- two-atom system of uncharged Na and Bi in free space, zero of energy at infinitely separated atoms, lowest electronic state obtained: scalar-relativistic r2SCAN (remark: not checked against measurements; lacks spin-orbit coupling, which matters here) interatomic potential at 2.6 Å -0.843 eV
- gas-phase protolysis Si(CH3)3(N(CH3)2) + HI → SiI(CH3)3 + HN(CH3)2: transition-state theory with Eckart tunneling on r2SCAN-D4//ωB97X-D3(BJ) (remark: the same calculation in ωB97M-V missed its lab check on rates; overstated, as the saddle lies below the reactants) log10 k_HPL at 100 °C (k in cm³/molecule/s) -16.3, log10 k_HPL at 200 °C (k in cm³/molecule/s) -15.9, log10 k_HPL at 300 °C (k in cm³/molecule/s) -15.7, log10 k_HPL at 400 °C (k in cm³/molecule/s) -15.5
- Si(100)-(2×1):H with one H on each dimer atom, etch step (*Si)Si(OH)3 + H2O(g) → *SiH + Si(OH)4(g) (H2O breaking the last Si-Si back bond; once the site has reacted with 2 H2O), 1.18 nm² supercell: r2SCAN+rVV10 zero-point energy contribution to the activation energy from the adsorbed state 0.01 eV, zero-point correction to the apparent activation barrier, measured from the separated reactants 0.11 eV, change in zero-point energy on adsorption, before reaction 0.1 eV, zero-point energy correction to the reaction energy, from separated reactants to separated products -0.01 eV
- 4-layer stack of InSe in AbbA BccB CaaC AccA stacking, site letters run upward through the stack, cations lowercase and anions uppercase: LDA (remark: not checked against measurements; the LDA lacks long-range dispersion) interlayer E_bind (per interface) 10.08 meV Å⁻²
- amorphous phase of In-Ga-Zn-O with 10:1:1 cation stoichiometry, Ga atom (bonded to 4 O; 2.35 Å from the defect) at interstitial H (charge -1; as a hydroxyl; nearest metals Ga at 2.4 Å, In at 2.4 Å, Zn at 2.6 Å, In at 2.8 Å and In at 3.1 Å): r2SCAN (remark: not checked against measurements; a learned potential made the glass; metals trap two of the electrons, and in HSE06 such forms are almost never as stable as charge +1; includes a lasting rearrangement of the glass; without the cell's charged background, about 0.2 eV higher per unit of positive charge; with the core hole its sign may differ) initial-state chemical shift of the Ga 1s binding energy from its mean in the defect-free film 0.06 eV, initial-state Ga 1s core-level shift (CLS) from the same atom's binding energy in the pristine structure 0.17 eV
- scission of surface-bound CH2CHCHCHCHCHCC into surface-bound CHCHCHCC and CH2CHCH on Cu(111): harmonic transition-state theory on RPBE//rev-vdW-DF2 log10 k_fwd (s⁻¹) at 200 °C -7.0, log10 k_fwd (s⁻¹) at 300 °C -3.6, log10 k_fwd (s⁻¹) at 400 °C -1.2, log10 kb (s⁻¹ per site, unit coverages) at 300 °C 8.6
- an isolated pair of neutral Mn and Fe atoms, lowest electronic state found: scalar-relativistic r2SCAN energy spacing of the two most stable electronic configurations identified at an interatomic distance of 0.2 Å 0.22 eV, energy spacing of the two most stable electronic configurations identified at an interatomic distance of 0.25 Å 0.27 eV, energy spacing of the two most stable electronic configurations identified at an interatomic distance of 0.3 Å 0.09 eV, energy spacing of the two most stable electronic configurations identified at an interatomic distance of 0.5 Å 0.24 eV, energy spacing of the two most stable electronic configurations identified at an interatomic distance of 0.6 Å 0.34 eV, energy spacing of the two most stable electronic configurations identified at an interatomic distance of 0.7 Å 0.27 eV
- amorphous SiO2 with 4.1×10¹⁴ OH/cm², tetraisopropoxohafnium adsorbed, surface cell area 1.45 nm², p = 10 Pa: transition-state theory on rev-vdW-DF2//r2SCAN+rVV10 (remark: not checked against measurements; one patch of a glass that a learned potential made; the slab has a lower form) log10 of the equilibrium fractional coverage by the intact molecule at 250 °C, ignoring reactions -3.4
- gaseous Fe(dmbd), name: (2,3-dimethylbutadiene)iron: ωB97X-D3(BJ) length of the shortest bond between central Fe and ligand C 2.035 Å, center-to-ligand d_max(Fe–C) 2.301 Å
- O-decorated MoS2 single layer, 8.6 O adatoms per nm², reaction H2O(g) → O(surface) + H2(g), 1.40 nm² supercell: r2SCAN+rVV10 (remark: not checked against measurements; a rebuilt layer, which a real surface needn't reach) average ΔE of reaction over the coverage range from zero to the present coverage 1.29 eV
- Ni/Si-terminated NiSi(111) with adsorbed CH3CH(CH3)NC(CH2)NCH(CH3)CH3: rev-vdW-DF2 (remark: this method missed its lab check) formation energy taking CH4(g), NH3(g) and H2(g) as reference states 5.33 eV
- the gas-phase dissociative electron attachment e⁻ + SnMeI → SnI⁻ + CH3: B2GP-PLYP-D3(BJ)//ωB97X-D3(BJ) (remark: not checked against measurements) minimum energy thermochemically required for the reaction at 0 K 0.81 eV
- CNH* dissociation to CN* + H* on the CoAl(110) surface exposing both Al and Co: harmonic transition-state theory on rev-vdW-DF2 (remark: this method missed its lab check on barriers) log10 k_fwd (s⁻¹) at 200 °C 8.1, log10 k_fwd (s⁻¹) at 300 °C 9.0, log10 k_fwd (s⁻¹) at 400 °C 9.6, log10 kb (s⁻¹ per site, unit coverages) at 300 °C 4.1
- gas-phase reaction SiH3(tBu) → SiH3 + tBu: a collision-limit estimate on CCSD(T)//PBE0-D3(BJ) (remark: not checked against measurements) log10(k∞,max/s⁻¹) at 200 °C -16.8, log10(k∞,max/s⁻¹) at 300 °C -10.5, log10(k∞,max/s⁻¹) at 400 °C -6.1
- substitutional Mg on Al sites at the Σ3 (112)[1-10] STGB in CsCl-structured NiAl, solute coverage 1.24 atoms/nm²: PBEsol + Landauer transport (remark: the same calculation in r2SCAN missed its lab check on pure metals' clean boundaries; may not be converged) solute-induced increase in specific grain boundary resistance 0.010 fΩ m², Sharvin-corrected specific resistance 0.290 fΩ m², average reflection probability R 23.4 %, Landauer conductance per unit cross-sectional area 0.8056 ×10¹⁵ S/m²
- ionizing electron–P(NH2) collision yielding NH2⁺ + P + 2e in the gas phase: ωB97M-V//ωB97X-D3(BJ) (remark: not checked against measurements; a ground state's spin is unsure) minimum energy thermochemically required for the reaction at 0 K 14.33 eV